First-principles data

Ba2N2At (C2/c)
functional: HSE06
theoretical least direct gap: 0.78 eV

Cs2Bi2SnS6 (C2/m)
functional: HSE06
theoretical least direct gap: 2.23 eV
theoretical band gap with spin-orbit coupling: 1.72 eV
theoretical least direct gap with spin-orbit coupling: 1.75 eV

Rb2LiDyBr6 (Fm-3m)
functional: GW (G₀W₀@r2SCAN)
remark: 4f levels left out
theoretical least direct gap: 6.94 eV
quasiparticle weight at valence top: 0.81
quasiparticle weight at conduction bottom: 0.86

Y3Ag3TiSe8 (R-3m)
functional: HSE06
theoretical least direct gap: 1.38 eV
theoretical band gap with spin-orbit coupling: 1.26 eV
theoretical least direct gap with spin-orbit coupling: 1.26 eV

Ca2SeF2 (I4/mmm)
functional: HSE06
theoretical least direct gap: 4.09 eV
theoretical band gap with spin-orbit coupling: 3.66 eV

C9H11FN2O5 (P21)
functional: HSE06
theoretical least direct gap: 4.62 eV
theoretical band gap with spin-orbit coupling: 4.62 eV

Ba4Nb2TeO12 (R3m)
functional: HSE06
theoretical least direct gap: 4.47 eV
theoretical band gap with spin-orbit coupling: 4.42 eV
theoretical least direct gap with spin-orbit coupling: 4.44 eV

Rb2NaNpO4 (P2/m)
functional: r²SCAN
theoretical least direct gap: 1.32 eV
theoretical band gap with spin-orbit coupling: 1.13 eV

indium β-alumina (InAl11O17)
functional: HSE06
theoretical least direct gap: 4.80 eV
theoretical band gap with spin-orbit coupling: 4.72 eV

AsClF2 (Ama2)
functional: HSE06
theoretical least direct gap: 5.59 eV
theoretical band gap with spin-orbit coupling: 5.58 eV

BaWTeO5F2 (P2_1/c)
functional: HSE06
theoretical least direct gap: 4.55 eV
theoretical band gap with spin-orbit coupling: 4.51 eV
theoretical least direct gap with spin-orbit coupling: 4.51 eV

C2H12Br4HgN6 (C2/c)
functional: HSE06
theoretical least direct gap: 4.04 eV
theoretical band gap with spin-orbit coupling: 3.95 eV
theoretical least direct gap with spin-orbit coupling: 3.95 eV

NaVO2F2 (P2_1)
functional: HSE06
theoretical least direct gap: 4.45 eV
theoretical band gap with spin-orbit coupling: 3.86 eV

C9H4ClErN2O8 (P-1)
functional: HSE06
remark: 4f levels left out
theoretical least direct gap: 3.89 eV

Cu2CdGeTeSe3 (Cm)
functional: HSE06
theoretical least direct gap: 0.80 eV
theoretical band gap with spin-orbit coupling: 0.68 eV
theoretical least direct gap with spin-orbit coupling: 0.68 eV

Rb2GeTeSe2 (C2/m)
functional: r2SCAN+rVV10
theoretical least direct gap: 1.55 eV
theoretical band gap with spin-orbit coupling: 1.32 eV